Q: What does r2SCAN meta-GGA give for an O atom (bonded to 4 In; 2.92 Å from the defect) at interstitial H (charge -1; as a hydroxyl; nearest metals In at 2.4 Å, In at 2.5 Å, In at 2.7 Å, In at 2.9 Å and In at 2.9 Å) in In2O3 with an amorphous structure (remark: such values missed their lab check; a learned potential made the glass; it may ionize in a larger cell; metals trap two of the electrons, and in HSE06 such forms are almost never as stable as charge +1; includes a lasting rearrangement of the glass)?
A: The C_Q(¹⁷O) is -1.06 MHz and the asymmetry parameter η of the electric field gradient tensor is 0.79.

Q: What does HSE06+D3(BJ)//r²SCAN+rVV10 give for an isolated Pd atom adsorbed on diamond(111) capped by a full monolayer of H, one per top C atom (remark: the same calculation in r2SCAN+rVV10 missed its lab check on metal adatoms; D3's coefficients switch near this geometry)?
A: The E_ads (vs. isolated atom, negative = bound) is -0.919 eV.

Q: What does HSE06 hybrid DFT give for O-site vacancy in amorphous quaternary In–Hf–Zn–O, In:Hf:Zn = 3:1:2 (remark: a learned potential made the glass; probably too shallow; leaves out levels buried in the valence band; some of its traps are shallow in r2SCAN, and may ionise in a larger cell)?
A: The σ_sites of the occupied KS defect level, charge 0 is 0.46 eV.

Task: estimate the r2SCAN meta-GGA result for a freestanding 3.07 nm thick membrane with (111) surface orientation, made of Al3Sc (space group Pm-3m, No. 221) (13 atomic layers, with 3.5 O atoms/nm² adsorbed in an ordered layer on the top face).
Answer: optimized spacing between layers 1 and 2, counted from the top surface 2.455 Å, optimized spacing between layers 2 and 3, counted from the top surface 2.381 Å and optimized spacing between layers 3 and 4, counted from the top surface 2.365 Å

Task: estimate the r2SCAN meta-GGA result for the recoil ejection of Cl from the surface of SiO2 α-cristobalite (101) with 4.9 Q3 silanols per nm², subsequently modified by adding 1.2 HCl per nm² (kick along the outward normal to the Cl atom, which has no covalent bonds to the surface and is outermost, 1.63 nm² cell at 0 K).
Answer: Bader charge on the kicked Cl atom before the kick -0.71 e

Task: estimate the rev-vdW-DF2 result for CH2 on the Ni-terminated (100) surface of δ-Ni2Si (axes b < a < c) bearing 7.6 CH3 species per nm² (1.05 nm² cell) (remark: the search may have missed a lower arrangement of the layer).
Answer: net Bader charge of the adsorbate -0.70 e, work function shift upon adsorption -0.03 eV and top harmonic vibrational frequency of the adsorbed species 3026 1/cm

Task: estimate the r2SCAN meta-GGA result for a Zn atom (bonded to 4 O at 1.99 to 2.10 Å) in non-crystalline In-Zn oxide of metal composition In:Zn = 1:3 (defect-free, quenched sample 5) (remark: such values missed their lab check; a learned potential made the glass; the sign means little, as η is near 1).
Answer: ⁶⁷Zn quadrupolar coupling constant C_Q -15.8 MHz and asymmetry parameter η of the electric field gradient tensor 0.97

Q: What does ωB97X-D3(BJ) give for an intermediate in the gas-phase exchange of ligands between Rh(CH3)F5 and Al(CH3)3 to give Rh(CH3)2F4 and Al(CH3)2F (quartet, whose only reacting bonds are the old Al-C and the new Al-F, off the path)?
A: The length of the Rh–F bond that is cleaved in the reaction is 2.92 Å, the Mayer bond order (MBO) of the Rh–F bond cleaved during the reaction is 0.04, the length of the Al–C bond that is cleaved in the reaction is 1.95 Å, the Mayer bond order (MBO) of the Al–C bond cleaved during the reaction is 1.13, the rhodium–carbon distance for the bond that the reaction forms is 5.06 Å and the Rh-C Mayer bond order (bond formed by the reaction) is 0.00.

Q: What does r²SCAN on HSE06 geometries give for a Sr-on-Zr substitution (SrZr) in m-ZrO2 (charge -1, spin 1/2, about C1 symmetry, nucleus: Zr with 7 O at 2.05 to 2.26 Å, 6.83 Å from the atom with the most spin) (remark: this charge is never the stable one)?
A: The quadrupole interaction constant eQV_zz/h for zirconium-91 is -22.0 MHz and the Voronoi spin population of the atom is 0.000 electrons.

Task: estimate the HSE06 hybrid DFT result for V_O near the a-HfO2/a-SiO2 interface (1.5 Å into the amorphous SiO2 from interface 1) (remark: one site in one model; shallow levels aren't counted; the carrier is trapped on other atoms nearby).
Answer: equilibrium trap charge state with E_F at E_v of a-HfO2 2 e and stable charge state at the CBM of amorphous HfO2 -2 e

Q: What does harmonic transition-state theory on RPBE//rev-vdW-DF2 give for bond scission RhCl(CO)2* → RhCl(CO)* + CO* on Si-terminated MnP-structure RhSi(011) (b < a < c) bearing 12.6 Si per nm² (1.58 nm² cell) (remark: the search may have missed a lower arrangement of the layer; only an estimate, as no saddle converged; may be too fast, as any rise to the separated fragments isn't counted)?
A: The log10 of the reactive sticking coefficient at 300 °C is 0.0.

Q: What does RPBE on r²SCAN geometries give for solute Os atoms in NiSi (space group Pnma, No. 62) (rich limits set by the pure elements or spontaneous vacancies, ignoring other compounds) (remark: the same calculation in r2SCAN missed its lab check)?
A: The equilibrium E_a for Ni-vacancy-assisted diffusion from the ground-state site, Ni-rich is 4.72 eV and the equilibrium E_a for Ni-vacancy-assisted diffusion from the ground-state site, Si-rich is 3.79 eV.